{"formula": "4H-SiC (P63mc) doped with titanium to 1.3×10²¹ cm⁻³ (2.78% of the carbon sites)", "case": "neutral impurity under periodic boundary conditions, cubic-like (k) site surrounded by 4 Si, site-symmetry group m (C_s), cell held at the undoped r2SCAN lattice, without spin-orbit coupling", "xc": "r²SCAN", "remark": "not checked against measurements; the conduction band edge is ill-defined", "doping-induced energy shift of the bottom level of the split CB edge manifold [eV]": -0.905, "spectral weight of the lowest sublevel of the split CBM [%]": 12, "doping-induced shift of the second-lowest level of the split conduction band edge [eV]": -0.046, "unfolded spectral weight of the second-lowest component of the split conduction band minimum [%]": 42, "shift ΔE of the third-lowest CBM-derived level upon doping [eV]": 0.571, "spectral weight of the third-lowest level of the split bottom of the conduction band [%]": 27}